Simulation summary

Crystal & Space group & Case & Functional & net magnetic moment μ [μB/atom] \\
\hline
Ca$_{2}$LuNi$_{3}$O$_{7}$ & Pmmm, orthorhombic & - & PBE+U & 0.39 \\
CeRu2Si2 & I4/mmm & uniaxial strain ∥ [100]: -3% & SCAN & 0.19 \\
FeIr3Ni2Si3 & P3m1 & - & DFT-PBEsol & 0.22 \\
W3Mo2CrN6 & C2/m & - & r2SCAN+rVV10 & 0.20 \\